Calculated properties

crystal, space group, case, method, remark, result
rhombohedral ordered ZnS0.5Se0.5, "R3m, rhombohedral", -1% (0001) biaxial strain, MACE-MPA-0+D3(BJ) (machine-learned potential), -, "E_strain 1.909 meV atom⁻¹; average in-plane normal stress (+ tensile, − compressive) -1.470 GPa"
orthorhombic Be2AsN3, "Cmc2_1, orthorhombic", under 10 GPa pressure, PET-MAD-S 1.6+D3(BJ) (machine-learned potential), -, cell volume per atom 8 Å^3/atom
Mo2CuAl9, P312, -, r²SCAN, doubtful, room-temperature resistivity 234 μΩ·cm
trigonal NiNbTe, "P3m1, trigonal", -, r2SCAN+rVV10, -, elastic constant C13 104.6 GPa; elastic constant C33 104.6 GPa; elastic constant C44 38.71 GPa; Voigt-Reuss-Hill Poisson ratio ν_VRH 0.369; polycrystalline longitudinal sound velocity 4.365 km/s; aggregate shear-wave velocity V_S 1.986 km/s